DFT results

Task: estimate the PET-MAD-S 1.6+D3(BJ) (machine-learned potential) result for monoclinic InSSe (C2/m).
Answer: wavenumber of the lowest-lying optical phonon at the Brillouin zone centre (negative if imaginary) 52.17 cm⁻¹

Q: What does PBEsol give for hexagonal zirconium monophosphide (ZrP) (P6<sub>3</sub>/mmc) (with the lattice vectors of NpP)?
A: The wavenumber of the lowest-lying optical phonon at the Brillouin zone centre (negative if imaginary) is 139.3 cm⁻¹.

Task: estimate the SevenNet-l3i5 (machine-learned potential) result for SnReF6 (R-3).
Answer: wavenumber of the lowest-lying optical phonon at the Brillouin zone centre (negative if imaginary) 49.29 cm⁻¹

Q: What does r²SCAN give for tetragonal BC<sub>2</sub>Sc<sub>2</sub> (I4/mmm)?
A: The wavenumber of the lowest-lying optical phonon at the Brillouin zone centre (negative if imaginary) is 212.4 cm⁻¹.

Q: What does PET-MAD-S 1.6 (machine-learned potential) give for tetragonal strontium thioaluminate (SrAl<sub>2</sub>S<sub>4</sub>) (I422)?
A: The wavenumber of the lowest-lying optical phonon at the Brillouin zone centre (negative if imaginary) is 72.68 cm⁻¹.

Q: What does PBEsol give for Pb4HgS3Se2 (I4/mmm)?
A: The wavenumber of the lowest-lying optical phonon at the Brillouin zone centre (negative if imaginary) is -48.34 cm⁻¹, the 589 nm reflectivity is 52.74 %, the n at 589 nm is 4.626, the extinction coefficient at 589 nm is 2.739, the n at 193 nm is 1.068 and the extinction coefficient at 193 nm is 1.566.

Task: estimate the MACE-MPA-0 (machine-learned potential) result for tetragonal Ba<sub>5</sub>Bi<sub>2</sub>OTe (P4/mmm).
Answer: wavenumber of the lowest-lying optical phonon at the Brillouin zone centre (negative if imaginary) 29.36 cm⁻¹

Task: estimate the SevenNet-l3i5 (machine-learned potential) result for monoclinic Au<sub>6</sub>PdV (C2/m).
Answer: wavenumber of the lowest-lying optical phonon at the Brillouin zone centre (negative if imaginary) 47.07 cm⁻¹

Q: What does SevenNet-0 (machine-learned potential) give for cubic CoIrSnV (F-43m)?
A: The wavenumber of the lowest-lying optical phonon at the Brillouin zone centre (negative if imaginary) is -35.07 cm⁻¹.

Task: estimate the PBEsol result for SrCuSe2 (P4/mmm).
Answer: wavenumber of the lowest-lying optical phonon at the Brillouin zone centre (negative if imaginary) 12.22 cm⁻¹

Task: estimate the EAM (force field) result for Au2Pb (Fd-3m) (-1% biaxial strain in the (001) plane).
Answer: wavenumber of the lowest-lying optical phonon at the Brillouin zone centre (negative if imaginary) 44.97 cm⁻¹

Task: estimate the PBEsol result for hexagonal trilithium antimonide (biaxially strained by +3.6% in the (0001) plane).
Answer: wavenumber of the lowest-lying optical phonon at the Brillouin zone centre (negative if imaginary) 49.16 cm⁻¹, average electronic part of the relative permittivity 8.415 and long-wavelength refractive index n<sub>∞</sub> averaged over polarisation directions 2.901

Task: estimate the SevenNet-l3i5 (machine-learned potential) result for rhombohedral Ga<sub>7</sub>P<sub>5</sub>Sb<sub>2</sub> (R3m).
Answer: wavenumber of the lowest-lying optical phonon at the Brillouin zone centre (negative if imaginary) 30.98 cm⁻¹

Task: estimate the MACE-MPA-0 (machine-learned potential) result for rhombohedral AlCo<sub>8</sub>Nb<sub>2</sub>Ta (R3m).
Answer: wavenumber of the lowest-lying optical phonon at the Brillouin zone centre (negative if imaginary) 41.66 cm⁻¹

Q: What does HSE12 give for cubic CdCu<sub>4</sub>Zr (F-43m)?
A: The wavenumber of the lowest-lying optical phonon at the Brillouin zone centre (negative if imaginary) is 110.5 cm⁻¹.

Q: What does PBEsol give for rhombohedral B<sub>2</sub>BaO<sub>6</sub>Sc (R-3)?
A: The wavenumber of the lowest-lying optical phonon at the Brillouin zone centre (negative if imaginary) is 69.09 cm⁻¹.

Task: estimate the rigid-ion Morse (force field) result for TiSiO4 (Cmmm).
Answer: wavenumber of the lowest-lying optical phonon at the Brillouin zone centre (negative if imaginary) 38.25 cm⁻¹

Task: estimate the PET-OMat-S+D3(BJ) (machine-learned potential) result for tetragonal AgIn<sub>2</sub>NaTe<sub>4</sub> (I-42m).
Answer: wavenumber of the lowest-lying optical phonon at the Brillouin zone centre (negative if imaginary) 25.29 cm⁻¹

Q: What does MACE-MPA-0 (machine-learned potential) give for LaPd4Si (Cmmm)?
A: The wavenumber of the lowest-lying optical phonon at the Brillouin zone centre (negative if imaginary) is 53.27 cm⁻¹.

Task: estimate the HSE06 result for monoclinic BiNb<sub>2</sub>Ni (P2<sub>1</sub>/m).
Answer: wavenumber of the lowest-lying optical phonon at the Brillouin zone centre (negative if imaginary) 51.72 cm⁻¹

Task: estimate the PBEsol result for cubic AgAlHfPd (F-43m).
Answer: wavenumber of the lowest-lying optical phonon at the Brillouin zone centre (negative if imaginary) 99.92 cm⁻¹

Task: estimate the HSE06 result for rhombohedral SbSc<sub>2</sub>Se (R-3m).
Answer: wavenumber of the lowest-lying optical phonon at the Brillouin zone centre (negative if imaginary) 142.1 cm⁻¹

Q: What does MACE-MPA-0 (machine-learned potential) give for tetragonal Al<sub>4</sub>BP<sub>5</sub> (I-4m2)?
A: The wavenumber of the lowest-lying optical phonon at the Brillouin zone centre (negative if imaginary) is 105.5 cm⁻¹.

Task: estimate the rVV10 result for monoclinic C<sub>2</sub>H<sub>10</sub>N<sub>2</sub>OSe<sub>3</sub>W (P2<sub>1</sub>/c).
Answer: wavenumber of the lowest-lying optical phonon at the Brillouin zone centre (negative if imaginary) 30.62 cm⁻¹

Task: estimate the SevenNet-l3i5 (machine-learned potential) result for orthorhombic Co<sub>6</sub>Ta<sub>5</sub>W (Immm).
Answer: wavenumber of the lowest-lying optical phonon at the Brillouin zone centre (negative if imaginary) -66.11 cm⁻¹

Q: What does PBEsol give for tetragonal Al<sub>4</sub>As<sub>3</sub>InN<sub>2</sub> (I-4m2)?
A: The wavenumber of the lowest-lying optical phonon at the Brillouin zone centre (negative if imaginary) is 41.75 cm⁻¹.

Q: What does MACE-MPA-0 (machine-learned potential) give for NbPtIn (P-62m)?
A: The wavenumber of the lowest-lying optical phonon at the Brillouin zone centre (negative if imaginary) is 45.05 cm⁻¹.

Q: What does SevenNet-0 (machine-learned potential) give for orthorhombic Co<sub>20</sub>Cu<sub>2</sub>FeMn (Amm2)?
A: The wavenumber of the lowest-lying optical phonon at the Brillouin zone centre (negative if imaginary) is 32.67 cm⁻¹.

Q: What does SevenNet-l3i5 (machine-learned potential) give for Zr2VCr2N5 (R3m)?
A: The wavenumber of the lowest-lying optical phonon at the Brillouin zone centre (negative if imaginary) is 85.57 cm⁻¹.

Q: What does GAM give for orthorhombic Cl<sub>3</sub>In<sub>2</sub>Na (Immm)?
A: The wavenumber of the lowest-lying optical phonon at the Brillouin zone centre (negative if imaginary) is -42.84 cm⁻¹, the average electronic part of the relative permittivity is 3.908 and the long-wavelength refractive index n<sub>∞</sub> averaged over polarisation directions is 1.977.

Task: estimate the PBEsol result for tetragonal BaPbTe<sub>2</sub> (P4/mmm).
Answer: wavenumber of the lowest-lying optical phonon at the Brillouin zone centre (negative if imaginary) -41.45 cm⁻¹

Q: What does PET-OMAD-S (machine-learned potential) give for tetragonal Al<sub>6</sub>LuY (P4/mmm)?
A: The wavenumber of the lowest-lying optical phonon at the Brillouin zone centre (negative if imaginary) is 113.4 cm⁻¹.